dissociation of adsorbed CH₃CH(CH₃)NC(CH₂)NCH(CH₃)CH₃ into adsorbed CH₃CH(CH₃)NC(CH₂)NC(CH₃)CH₃ and H on the Ni/Si-terminated NiSi(111) surface by r2SCAN+rVV10//rev-vdW-DF2 (remark: not checked against measurements) -> surface reaction energy ΔE, each adsorbate in its own cell -0.17 eV
polar o-Hf₀.₅Zr₀.₅O₂ with 18.8% of the cations replaced by Ti, zero pressure, one Hf₁₃Zr₁₃Ti₆O₆₄ SQS by PBEsol (remark: not checked against measurements) -> ε∞ (mean) 5.74
hexagonal Co (cobalt metal) (P6₃/mmc), decohesion at a (0001) layer of aluminum atoms substituting for cobalt, 1 Al per 4 primitive in-plane unit cells (planar density 4.78 × 10¹⁴ cm⁻²), electrically neutral cell, fracture plane between layers initially 1.98 Å apart by PBEsol -> max. atomic magnetic moment (rigid opening displacement δ = 0.25 Å) 1.68 μ_B, max. atomic magnetic moment (rigid opening displacement δ = 0.45 Å) 1.73 μ_B, max. atomic magnetic moment (rigid opening displacement δ = 0.54 Å) 1.74 μ_B, max. atomic magnetic moment (rigid opening displacement δ = 0.65 Å) 1.75 μ_B, max. atomic magnetic moment (rigid opening displacement δ = 0.9 Å) 1.76 μ_B, max. atomic magnetic moment (rigid opening displacement δ = 1.4 Å) 1.78 μ_B
InGaZnO₄ with an amorphous structure, Ga atom (bonded to 6 O; to 5 O without the defect; 3.92 Å from the defect) at interstitial H (charge -1; as H on metal; nearest metals Ga at 1.7 Å, Zn at 1.7 Å, Ga at 3.0 Å, In at 3.3 Å and Ga at 3.4 Å) by r2SCAN (remark: such values missed their lab check; a learned potential made the glass; the structure isn't a minimum in HSE06; usually not the lowest form at this charge) -> NQCC C_Q for Ga-71 -17.8 MHz, electric field gradient asymmetry parameter 0.89
α-quartz silicon(IV) oxide, gold dopant on a silicon site (Au(Si)), total magnetic moment 1 μB for q = -2 and 0 μB for q = -3, metastable configuration at q = -2 by r2SCAN (remark: an unsure charge correction; this method missed its lab check) -> charge-state transition level (2−/3−) referenced to the VBM 5.67 eV, charge-state transition level (2−/3−) under the CBM 0.94 eV
gaseous CoCl(CO)2, name: dicarbonylchlorocobalt by binary-encounter-Bethe (BEB) theory on Hartree-Fock orbitals with an ωB97M-V threshold (remark: not checked against measurements; Hartree-Fock's electronic state may differ from DFT's) -> peak electron-impact total ionization cross section (TICS) 10.6 Å², electron ionization (EI) cross-section peak energy 92 eV
a shorted capacitor of polar (Pca21) Hf0.5Zr0.5O2 (001) between Mo(110) electrodes, 8 cation planes thick, ordered alloy, bcc Mo strained to fit the film, abrupt single-domain model, polarization counted from cubic fluorite, polarized from bottom to top, with one O vacancy between cation planes 6 and 7 from the bottom, on a site that is threefold in the bulk, one per 79 Å², neutral cell, planes counted from the interface that the polarization points away from by r2SCAN+rVV10 (remark: not checked against measurements) -> layer-resolved density of states at EF for cation layer 1 0.097 per eV per cation, layer-resolved density of states at EF for cation layer 2 0.0058 per eV per cation, layer-resolved density of states at EF for cation layer 3 0.00037 per eV per cation, layer-resolved density of states at EF for cation layer 4 0.00069 per eV per cation, layer-resolved density of states at EF for cation layer 5 0.012 per eV per cation, layer-resolved density of states at EF for cation layer 6 0.12 per eV per cation
OH-terminated amorphous Al₂O₃ (7.2 OH nm⁻²), reaction O-H* + GaCl3 → O-GaCl2* + HCl at a full inhibitor layer of (dimethylamino)trimethylsilane (bound by SiMe3(NMe2) + H* → SiC3H9* + C2H7N; 2.7 per nm²), 1.11 nm² periodic slab model by r2SCAN+rVV10 (remark: one patch of a glass that a learned potential made; the slab has a lower form) -> r‡(H–Cl) for the reacting atoms 1.50 Å, r‡(Ga–O) for the reacting atoms 1.96 Å, r‡(O–H) for the reacting atoms 1.26 Å, r‡(Ga–Cl) for the reacting atoms 3.06 Å
rearranged form of bare C54-TiSi2(001), after adsorbing 15.3 H per nm², removal of one surface atom as Ti(g), in-plane supercell area: 1.57 nm2 by rev-vdW-DF2//r2SCAN+rVV10 (remark: not checked against measurements; a rebuilt layer, which a real surface needn't reach; an upper bound) -> ΔE_removal at the most favorable site found, with any ligands drawn from the surface 7.32 eV
zinc blende Zn0.67Mg0.33O with Be on 8.33% of the cation sites, stress-free, one quasi-random Zn28Mg16Be4O48 cell by HSE06 on r2SCAN+rVV10 geometries (remark: not checked against measurements) -> VBM position with the wurtzite VBM as zero, anion-aligned -0.04 eV, shift of the conduction band minimum from its wurtzite-phase value, referenced to the anions -0.10 eV
a 3-atom Au cluster on bare tetragonal W2N(001), of the β-Mo2N type, lowest form found, unreacted with the surface by r2SCAN+rVV10 (remark: this method missed its lab check; the slab's magnetism may be an artefact; the surface is metastable, as it has a lower form; the flat form isn't level) -> energy gain per atom on clustering of isolated adatoms (positive if clustering is favorable) -0.17 eV, dissociation energy for loss of one atom as an isolated adatom 0.53 eV, energy per atom relative to the bulk metal -0.24 eV, average binding energy per atom of the supported cluster, free-atom reference (positive = bound) 4.06 eV
tetragonal zirconium(IV) oxide, sodium dopant on a zirconium site (Na(Zr)) by r2SCAN (remark: this charge state isn't settled) -> QTAIM charge of the Na atom with the defect in the +3 charge state 0.88 e, QTAIM charge of the Na atom with the defect in the -1 charge state 0.88 e, QTAIM charge of the Na atom with the defect in the -3 charge state 0.88 e